GGA-PBEsol predicts that InGa2As2Sb (P3m1) has a formation energy per atom of -0.14 eV per atom.
GGA-PBEsol gives rhombohedral TiVCN (R3m) a formation energy per atom of -1.18 eV per atom.
GGA-PBEsol gives rhombohedral AlB2As3 (R32) (remark: doubtful: it includes the strain energy of another functional's geometry) a formation energy per atom of 0.43 eV per atom.
r²SCAN predicts that orthorhombic HfGe3O8 (Immm) has a formation energy per atom of -2.22 eV per atom.
WC predicts that CaBe2Ge2-type SrPt2As2 (remark: doubtful: it includes the strain energy of another functional's geometry) has a formation energy per atom of -0.76 eV per atom.
revPBE gives hexagonal niobium mononitride (P63mc) (remark: doubtful: it includes the strain energy of another functional's geometry) a formation energy per atom of -0.66 eV per atom. In the lab, NbN (phase not stated) shows a formation enthalpy of -237.42 kJ/mol (298 K).
r2SCAN+rVV10 predicts that W2SeTe3 (P-3m1) (remark: doubtful: it includes the strain energy of another functional's geometry) has a formation energy per atom of -0.18 eV per atom.
PET-OMat-S (machine-learned potential) gives NiGe (Pmmn) a formation energy per atom of -0.21 eV per atom.
rVV10 gives rhombohedral GeSiCSn (R3m) a formation energy per atom of 0.22 eV per atom.
revPBE predicts that Zr3NbO8 (Pmm2) (remark: doubtful: it includes the strain energy of another functional's geometry) has a formation energy per atom of -3.00 eV per atom.
rev-vdW-DF2 gives trigonal Sn2S3Se (P3m1) a formation energy per atom of -0.20 eV per atom.
rev-vdW-DF2 gives rhombohedral HfMoCN (R3m) (remark: doubtful: it includes the strain energy of another functional's geometry) a formation energy per atom of -0.89 eV per atom.
MACE-MPA-0 (machine-learned potential) gives cubic tetrairon mononitride (Pm-3m) a formation energy per atom of -0.06 eV per atom. When it is measured, the formation enthalpy is -10.5 kJ/mol, or -0.0218 eV/atom (298 K).
DFT-LDA gives hexagonal TaMoAs2Cl2 (P-6m2) (remark: doubtful: it includes the strain energy of another functional's geometry) a formation energy per atom of -0.59 eV per atom.
PBE+U predicts that orthorhombic EuZrS3 (Pnma) has a formation energy per atom of -2.09 eV per atom.
LAK gives ZrTiO4 (P-4m2) (remark: doubtful: it includes the strain energy of another functional's geometry) a formation energy per atom of -3.46 eV per atom. Measurements on ZrTiO4 (Pbcn) find a formation enthalpy of -2024.1 kJ/mol (298 K).